reaction Ti(N(CH3)2)3(Cp)* → Ti(cyclo[CCHCHCHCH])(N(CH3)2)3* + H* on Si-terminated C54-TiSi2(111) precovered with 2.8 (Cp) per nm², 1.82 nm² cell
functional: harmonic transition-state theory on RPBE//rev-vdW-DF2
remark: may be too fast, as any rise to the separated fragments isn't counted; the reactant is unbound in this method, so this means little
log10(kf/s⁻¹) at 200 °C: -21.3
log10(kf/s⁻¹) at 300 °C: -15.8
log10(kf/s⁻¹) at 400 °C: -11.9